Computed values

We ran transition-state theory on rev-vdW-DF2//r²SCAN+rVV10 (no better than guessing on published processes) on the initial uptake of HfCl4 after the inhibitor trimethoxy(propyl)silane (100 Pa; a full layer wherever it stays) on amorphous MoO3 with 4.1 OH per nm² (a model of molybdenum's native oxide) versus amorphous SiO2 with 4.1 OH per nm² (precursor at 10 Pa) (remark: this method missed its lab check on sticking probabilities; first steps on ideal surfaces, not a film's selectivity; one patch of a glass that a learned potential made; the slab has a lower form; this approach missed its lab check on selectivity; uptake on oxidised Mo is rough) and found that its log10(rate on oxidised Mo / rate on SiO2) at 150 °C is -0.1, its log10(rate on oxidised Mo / rate on SiO2) at 250 °C is 0.0 and its log10(rate on oxidised Mo / rate on SiO2) at 350 °C is 0.2.